First-principles data

Calculations on SrSe3 in No. 29 with r²SCAN+rVV10 yield a lattice thermal conductivity κ_a at 300 K from r2SCAN BTE calculations of 0.58 W/(m·K), a b-axis lattice thermal conductivity at 300 K from the Boltzmann transport equation with r2SCAN of 0.59 W/(m·K), a κ_L,c(300 K) from DFT (r2SCAN) + phonon BTE of 0.57 W/(m·K), a phonon mean free path at 50% cumulative lattice thermal conductivity at 300 K (BTE, r2SCAN) of 14.6 nm, a lattice contribution to the thermal conductivity at 300 K (directional average, single isotope per element, r2SCAN + BTE) of 0.58 W/(m·K) and a four-phonon contribution to the total scattering rate of heat-carrying phonons at 300 K (BTE, r2SCAN) of 7.6 %.